DFT results

We ran DLPNO-CCSD(T)/CBS//B3LYP-D4 plus ωB97M-V/SMD solvation on the aqueous-phase reaction of OH⁻ with Si(OSiH3)(OH)2-Cl (a cluster representing SiO2 with residual chlorine) that breaks the Si–Cl bond (3 more waters included explicitly, 1 mol dm⁻³ etchant, proceeds directly with no adduct) (remark: this method missed its lab check; the change with temperature is unreliable) and found that its base-10 logarithm of the per-bond Eyring rate in s⁻¹ at 80 °C and an etchant concentration of 1 mol L⁻¹ is 5.0.

When TiN (titanium nitride) in Fm-3m, cubic (under hydrostatic tension) is calculated with RPBE, the hydrostatic stress σh (tension positive) at 0.8% average linear strain is 5.97 GPa, the hydrostatic stress σh (tension positive) at 2% average linear strain is 13.7 GPa and the hydrostatic stress σh (tension positive) at 4% average linear strain is 23.9 GPa.